Simulation summary

formula, case, functional, remark, result
Al/Cu-terminated η2-CuAl(001) slab (axes b < c < a) with adsorbed atomic O, cell cross-section 1.23 nm^2, optB88-vdW//rev-vdW-DF2, not checked against measurements; the surface itself rearranges, "average formation energy per adsorbate at a coverage of 8.1 nm⁻², relative to gas-phase O2 -4.19 eV"
adlayer of atomic F on Al-terminated D023-ZrAl3(110), cell cross-section 1.47 nm^2, rev-vdW-DF2, not checked against measurements, "average formation energy per adsorbate at a coverage of 0.7 nm⁻², relative to gas-phase F2 -4.61 eV; average formation energy per adsorbate at a coverage of 2.0 nm⁻², relative to gas-phase F2 -4.61 eV"
F adatom overlayer on Rh(100), cell cross-section 1.16 nm^2, r2SCAN+rVV10//rev-vdW-DF2, -, "average formation energy per adsorbate at a coverage of 0.9 nm⁻², relative to gas-phase F2 -3.13 eV; average formation energy per adsorbate at a coverage of 2.6 nm⁻², relative to gas-phase F2 -3.14 eV; average formation energy per adsorbate at a coverage of 5.2 nm⁻², relative to gas-phase F2 -3.11 eV; average formation energy per adsorbate at a coverage of 7.7 nm⁻², relative to gas-phase F2 -3.05 eV; average formation energy per adsorbate at a coverage of 10.3 nm⁻², relative to gas-phase F2 -2.96 eV; average formation energy per adsorbate at a coverage of 13.8 nm⁻², relative to gas-phase F2 -2.81 eV"
cyclopentadienyl on the Ir(100) surface, cell cross-section 1.19 nm^2, rev-vdW-DF2, "not checked against measurements; a forced packing, past saturation", mean energy of formation per adsorbate from CH4(g) and H2(g) at 4.2 per nm² 4.32 eV
an adlayer of CH3CH(CH2)CH3 on Al-terminated Ni2Al3(10-11), 1.21 nm² cell, rev-vdW-DF2, "not checked against measurements; the surface itself rearranges; a forced packing, past saturation", mean energy of formation per adsorbate from CH4(g) and H2(g) at 7.4 per nm² 3.85 eV
an adlayer of Cp on Si/Ti-terminated Ti5Si3(0001), 1.44 nm² cell, rev-vdW-DF2, not checked against measurements; the program warned about an electronic state, mean energy of formation per adsorbate from CH4(g) and H2(g) at 0.7 per nm² 3.71 eV; mean energy of formation per adsorbate from CH4(g) and H2(g) at 1.4 per nm² 3.73 eV